First-principles data

Q: What does HSE give for Mg2Cd2TeSe3 [C2] (remark: doubtful: it includes the strain energy of another functional's geometry)?
A: The energy of mixing ΔE_mix (reference states: MgCdTe2 and MgCdSe2, both in space group I-42d) is 9.274 meV/atom.

Q: What does revTPSS give for Mg2Cd2Te3Se [C2] (remark: doubtful: it includes the strain energy of another functional's geometry)?
A: The energy of mixing ΔE_mix (reference states: MgCdTe2 and MgCdSe2, both in space group I-42d) is 6.604 meV/atom.